{"compound": "SiS2", "system": "sheet", "method": "PBEsol+D3(BJ)", "formation energy [eV per atom]": -0.71}
{"compound": "tetragonal AuCdTi2", "space_group": "P4mm, tetragonal", "system": "(1,1) superlattice", "method": "r²SCAN+rVV10", "remark": "doubtful: it includes the strain energy of another functional's geometry", "formation energy [eV per atom]": -0.27}